Calculations on an unsupported (100) film with a thickness of 1.75 nm, made of CoSi (P2₁3) (32 atomic layers, Co/Si termination on both surfaces, each cut 0.87 Å above the next Co/Si layer, ordered O adlayer on the top surface at 5.2 atoms/nm², T = 300 K, transport along the higher-conductance in-plane <100> direction) with RPBE on rescaled r²SCAN geometries (remark: not checked against measurements; for the clean film: functionals differ widely on its moments) yield a ratio to the clean film's ballistic conductance (along the same crystal direction) of 0.830.